Simulation summary

Hf2ZrS6 (#12), under biaxial strain of +1.5% in the (001) plane / PBE+D3(BJ) (remark: doubtful) / electron effective mass m* 0.66 m0
GaAlP2 (P3m1), at 2 GPa / MS2 / electron effective mass m* 0.29 m0
PbMgSe2 (Cm) / r2SCAN+rVV10 / electron effective mass m* 0.16 m0
hieratite (potassium silicofluoride) / PBEsol+D3 / electron effective mass m* 0.56 m0
ordered Hf0.75Zr0.25O2 (#1), [010]–[001] shear strain: +4.5% / r²SCAN / electron effective mass m* 1.52 m0
Ba2LaNbO6 (#12), under biaxial strain of -2% in the (100) plane / PW91 / electron effective mass m* 0.75 m0
In4GeO8 (#12) / revPBE+D3 / electron effective mass m* 0.20 m0
ordered Sc0.5Al0.5N (#156) / LDA (VWN) (remark: doubtful) / electron effective mass m* 0.80 m0